Calculated properties

Formula, Space group, System, Theory, Electron affinity (EA) [eV]
BiSb3SeTe5, Cm, "sheet, 2 layers", DFT (LDA), 4.73
Al2PAs, R3m, "(11-20) surface, 9.9 Å film", PBEsol+D3(BJ), 4.67